MoCo2Pt (space group I4/mmm) (at 5 GPa) was studied in DFT-LDA, where its net magnetic moment μ equals 0.00 μB/atom.
BaPbSe3 (space group I4/mcm, No. 140) was studied in DFT (PBEsol), where its average DOS within approximately ±0.2 eV of the Fermi level equals 0.113 states/eV per atom.